First-principles data

We ran r2SCAN on Hf on InGaP2(001) and found that its specific interfacial energy is -1.57 J/m^2. We ran r2SCAN on Ti3Au on H-terminated diamond(001) and found that its specific interfacial energy is 2.24 J/m^2.